Calculated properties

Formula & Symmetry & System & Theory & Result \\
\hline
Ag2Ga2TeS3 & C2 & F on Te's site, in the growth that favours it most & r2SCAN with HSE06 band edges & E$_{f}$(q = +1, E$_{F}$ = E$_{VBM}$) 0.27 eV; E$_{f}$(q = -1, E$_{F}$ = E$_{VBM}$) 3.14 eV \\
silver permanganate & P2$_{1}$/c & oxygen-site carbon (CO), defect on 4e at 0.2, 0.65, 0.09, at the chemical potentials of the phases the host would decompose to & r2SCAN with HSE06 band edges & E$_{f}$(q = +2, E$_{F}$ = E$_{VBM}$) 6.53 eV; E$_{f}$(q = +1, E$_{F}$ = E$_{VBM}$) 6.90 eV; E$_{f}$(q = 0, E$_{F}$ = E$_{VBM}$) 7.92 eV \\